Simulation summary

With DFT (r2SCAN), we obtain for Si-site Zn (Zn(Si)) in α-quartz silica (charge -2, atom: Si with 4 O at 1.56 to 1.65 Å, 3.1 Å from the defect) a ground-state Bader charge of Si of 3.23 e and a Δq_Bader(Si) relative to the pristine bulk of -0.03 e.